Simulation summary

Crystal; Space group; Method; Volume per atom [Å³ per atom]
orthorhombic NaAuUSe3; Cmcm; r2SCAN+rVV10; 24.7
monoclinic NaCa2RuO6; P2_1/c; r2SCAN; 12.2
monoclinic Tl2MnPuCl8; P2/m; r2SCAN+U+rVV10; 29.7
tetragonal Fe5Ir4; I4/mmm; r2SCAN; 13.2
orthorhombic Sr2MgAg2Zn; Ibam; r2SCAN; 27.1
rhombohedral SrAu4ZnAl2; R-3m; r2SCAN; 19.7
BaAg4Al6; P-6m2; r2SCAN; 19.4
tetragonal LiPuOTe; P4/nmm; r2SCAN; 20.4
orthorhombic FeInUS3; Cmcm; r2SCAN; 24.0
orthorhombic USe2Cl; Cmcm; r2SCAN+rVV10; 25.4
hexagonal ErRe2; P6_3/mmc; r2SCAN; 18.2
KNa2CrO4; I222; r2SCAN+U; 14.8
orthorhombic Ce3PS2; Immm; r2SCAN; 25.1
tetragonal NaMnSb; P4/nmm; r2SCAN; 24.7
cubic Pt7In; Fm-3m; r2SCAN; 15.7
tetragonal Ce4UO10; I4/m; r2SCAN+U; 13.5